First-principles data

Li$_{2}$PNbS$_{6}$ (space group R3) / DFT-PBE / formation energy -0.7 eV/atom
MoRe (space group Pm$\bar{3}$m) / DFT-PBE / formation energy 0.1 eV/atom
Sr$_{2}$HfZrO$_{6}$ (space group P4/mmm) / DFT-PBEsol / formation energy -3.4 eV/atom
TiNbRuCo (space group P4mm) / DFT-r2SCAN (remark: doubtful: it includes the strain energy of another functional's geometry) / formation energy -0.4 eV/atom
La$_{2}$Si$_{2}$O$_{7}$ (space group P2$_{1}$/m) / AM05 (remark: doubtful: it includes the strain energy of another functional's geometry) / formation energy -3.2 eV/atom
Cd$_{3}$Sn$_{3}$SSe$_{5}$ (space group P3m1) / DFT-PBE / formation energy -0.4 eV/atom
B20 NiSi (space group P2$_{1}$3) / DFT-PBEsol (remark: doubtful: it includes the strain energy of another functional's geometry) / formation energy -0.5 eV/atom [observed: NiSi (Pnma): formation enthalpy = -89.6 kJ/mol, or -0.464 eV/atom (298 K)]
YB$_{12}$ (space group Fm$\bar{3}$m) / rSCAN / formation energy -0.3 eV/atom
WTe2, sheet / PET-OMat-S (machine-learned potential) / formation energy -0.1 eV/atom
Ta$_{2}$Mo$_{3}$C$_{5}$ (space group P$\bar{6}$m2) / DFT-PBEsol / formation energy -0.2 eV/atom
anti-Ruddlesden-Popper Sr4Sb2O (space group I4/mmm) / DFT-PBEsol / formation energy -1.7 eV/atom
HfWCSn (space group R3m) / DFT-r2SCAN (remark: doubtful: it includes the strain energy of another functional's geometry) / formation energy -0.3 eV/atom
MgIn$_{4}$P$_{4}$O (space group P$\bar{4}$3m) / DFT-PBEsol / formation energy 0.1 eV/atom
Sr$_{2}$MnPtO$_{6}$ (space group P4/mmm) / DFT (LDA) (remark: doubtful: it includes the strain energy of another functional's geometry) / formation energy -2.1 eV/atom
NaHV$_{2}$O$_{6}$ (space group R3) / DFT-PBEsol / formation energy -2.0 eV/atom
TiPtSi (space group Pnma) / SCAN (remark: doubtful: it includes the strain energy of another functional's geometry) / formation energy -1.2 eV/atom
Ba$_{2}$SrTi$_{3}$O$_{9}$ (space group Cm) / DFT-PBE / formation energy -3.1 eV/atom
TaHfN$_{2}$ (space group P4/mmm) / DFT (LDA) / formation energy -1.7 eV/atom
BaSr$_{2}$Ru$_{3}$O$_{9}$ (space group P4/mmm) / MACE-MPA-0 (machine-learned potential) / formation energy -1.9 eV/atom
WVS4 (space group P-3m1) / PBE+D3(BJ) / formation energy -1.0 eV/atom
SrPbSn$_{2}$O$_{6}$ (space group I$\bar{4}$2m) / DFT-PBE (remark: doubtful: it includes the strain energy of another functional's geometry) / formation energy -1.6 eV/atom
Ta$_{2}$MoC$_{3}$ (space group C2/m) / DFT-PBEsol / formation energy -0.4 eV/atom
Cd$_{2}$CuO$_{3}$ (space group Immm) / PW91 (remark: doubtful: it includes the strain energy of another functional's geometry) / formation energy -0.8 eV/atom
Ni$_{3}$Pb$_{2}$Si$_{3}$P$_{6}$ (space group I$\bar{4}$3m) / DFT-PBE / formation energy -0.1 eV/atom